Computed values

Formula  Space group  System  Theory  Remark  Result  experiment
Mo2Al2C  P63/mmc  on the lattice of Mo2Ga2C  PBEsol  -  density of states within about 0.2 eV of the Fermi energy 0.407 states/eV per atom  -
Mn3ZnGe2  P6/mmm, no. 191  keeping the Mn3SnGe2 lattice  LDA  -  density of states within about 0.2 eV of the Fermi energy 0.985 states/eV per atom; DOS spin polarization near EF 5.75 %; maximum atom-resolved spin moment 1.825 Bohr magnetons; E_MAE (easy axis > 0) -0.143 meV atom⁻¹; MAE per unit volume (positive for easy-axis anisotropy) -1.538 MJ/m³; atomic orbital magnetic moment (most magnetic element) 0.013 Bohr magnetons  -
Sc2TaFe2  Cmmm, no. 65  -  BEEF-vdW  -  density of states within about 0.2 eV of the Fermi energy 0.649 states/eV per atom  -
PtTa2Te5Se  Cm  -  r²SCAN  -  density of states within about 0.2 eV of the Fermi energy 0.212 states/eV per atom  -
NiAgAs  F-43m, no. 216  -  mBEEF  -  density of states within about 0.2 eV of the Fermi energy 0.593 states/eV per atom; average band velocity magnitude at EF 6.222 10⁵ m/s  -
Ca2PtAu  Amm2, no. 38  uniaxially strained by -1.2% along [100]  vdW-DF2  -  density of states within about 0.2 eV of the Fermi energy 0.384 states/eV per atom; average band velocity magnitude at EF 6.397 10⁵ m/s; energy relative to the unstrained structure 0.533 meV atom⁻¹; uniaxial tensile stress (negative in compression) -0.475 GPa  -
ZrTlAl2  P4/mmm  -  PBEsol  -  density of states within about 0.2 eV of the Fermi energy 0.537 states/eV per atom; Voigt–Reuss–Hill shear modulus 30.61 GPa; E_Hill 82.70 GPa; c11 121.7 GPa; c12 104.2 GPa; c13 61.04 GPa  -
GdPd2Si2  I4/mmm, no. 139  -  PBEsol+U  -  density of states within about 0.2 eV of the Fermi energy 0.511 states/eV per atom; DOS spin polarization near EF -8.50 %; maximum atom-resolved spin moment 6.905 Bohr magnetons  -
Pd2AuTe6  P-31m, no. 162  -  PBEsol  -  density of states within about 0.2 eV of the Fermi energy 0.510 states/eV per atom  -
MgAuSb  F-43m  -1% biaxial strain in the (001) plane  HSEsol  -  density of states within about 0.2 eV of the Fermi energy 0.093 states/eV per atom; energy relative to the unstrained structure 1.114 meV atom⁻¹; mean in-plane stress σ∥ (positive = tensile) -0.860 GPa  -
Hf2FeCo6  C2/m  +3% biaxial strain in the (010) plane, other dimensions held  PBEsol  -  density of states within about 0.2 eV of the Fermi energy 1.407 states/eV per atom; DOS spin polarization near EF -53.73 %; maximum atom-resolved spin moment 2.080 Bohr magnetons; mean in-plane stress σ∥ (positive = tensile) 11.90 GPa  -
CrGa2Bi2  Ibam, no. 72  -  r²SCAN  -  density of states within about 0.2 eV of the Fermi energy 0.204 states/eV per atom; DOS spin polarization near EF -12.82 %; maximum atom-resolved spin moment 2.434 Bohr magnetons  -
Mn3Si  Fm-3m, no. 225  -  MVS  -  density of states within about 0.2 eV of the Fermi energy 0.674 states/eV per atom; average band velocity magnitude at EF 1.833 10⁵ m/s; DOS spin polarization near EF 53.74 %; maximum atom-resolved spin moment 2.604 Bohr magnetons  ordered moment 0.19 μB (D0_3, for Mn, 4.2 K, B/D sites)
KAc2OsSe6  Fm-3m, no. 225  -  LDA  -  density of states within about 0.2 eV of the Fermi energy 0.982 states/eV per atom; maximum atom-resolved spin moment 0.000 Bohr magnetons  -
BaCo2Si  P6_3/mmc, no. 194  under biaxial strain of -2.4% in the (0001) plane  HSE12  -  density of states within about 0.2 eV of the Fermi energy 0.272 states/eV per atom; DOS spin polarization near EF -14.94 %; maximum atom-resolved spin moment 1.948 Bohr magnetons  -
HgSe  P6_3/mmc, no. 194  -  LDA  doubtful  density of states within about 0.2 eV of the Fermi energy 0.343 states/eV per atom  -
Zr5Ni4Al  P4/m, no. 83  -  optPBE-vdW  -  density of states within about 0.2 eV of the Fermi energy 0.713 states/eV per atom  -
NiAl  R-3m, no. 166  -  r²SCAN-L  -  density of states within about 0.2 eV of the Fermi energy 0.401 states/eV per atom; average band velocity magnitude at EF 6.287 10⁵ m/s  -
ordered NiWSi1.5Ge0.5  P4mm, no. 99  -  AM05  -  density of states within about 0.2 eV of the Fermi energy 0.723 states/eV per atom  -
C11b Ti2Pd  -  +2.25% shear, axes [100] and [001]  r²SCAN  -  density of states within about 0.2 eV of the Fermi energy 0.590 states/eV per atom; average band velocity magnitude at EF 4.497 10⁵ m/s; energy relative to the unstrained structure 2.309 meV atom⁻¹; τ_shear 2.003 GPa  -
TiMnCo4  F-43m, no. 216  -  PBEsol  -  density of states within about 0.2 eV of the Fermi energy 1.129 states/eV per atom; DOS spin polarization near EF -42.58 %; Voigt–Reuss–Hill shear modulus 91.52 GPa; E_Hill 236.3 GPa; c11 287.5 GPa; c12 139.3 GPa  -
La2Pd5PtSi  Cm, no. 8  -  OFR2  -  density of states within about 0.2 eV of the Fermi energy 0.382 states/eV per atom  -
Cd4Sb2Se  I4/mmm, no. 139  -  r²SCAN+D3(BJ)-ATM+SOC  -  density of states within about 0.2 eV of the Fermi energy 0.374 states/eV per atom  -
WFeIr2  P4/mmm, no. 123  keeping the NbFeIr2 lattice  HSE06  -  density of states within about 0.2 eV of the Fermi energy 0.404 states/eV per atom; DOS spin polarization near EF -30.93 %; maximum atom-resolved spin moment 3.307 Bohr magnetons  -
WSe2  P21/m  -  r²SCAN+D3(BJ)  doubtful  density of states within about 0.2 eV of the Fermi energy 0.141 states/eV per atom  -
Hf3Ta3Si4  Amm2, no. 38  uniaxially strained by -1% along [100]  OFR2  -  density of states within about 0.2 eV of the Fermi energy 0.296 states/eV per atom  -
InGa3N2As2  Cmm2  -  r²SCAN  -  density of states within about 0.2 eV of the Fermi energy 0.119 states/eV per atom  -
K4Au4SnPb  C2, no. 5  -  AM05  -  density of states within about 0.2 eV of the Fermi energy 0.286 states/eV per atom  -
HfTaMoS6  R3  -  LDA  -  density of states within about 0.2 eV of the Fermi energy 0.542 states/eV per atom; maximum atom-resolved spin moment 0.000 Bohr magnetons  -
Pd2S3  R-3  -  MS-PBEl  -  density of states within about 0.2 eV of the Fermi energy 0.343 states/eV per atom  -
MnTaSe3  P2_1/m, no. 11  under 2 GPa  r²SCAN+rVV10  doubtful: this method may have relaxed the cell to another structure than the given one  density of states within about 0.2 eV of the Fermi energy 0.492 states/eV per atom; maximum atom-resolved spin moment 4.121 Bohr magnetons  -
YPd2Sb  Fm-3m  -  PBEsol+SOC  -  density of states within about 0.2 eV of the Fermi energy 0.309 states/eV per atom; average band velocity magnitude at EF 5.510 10⁵ m/s  -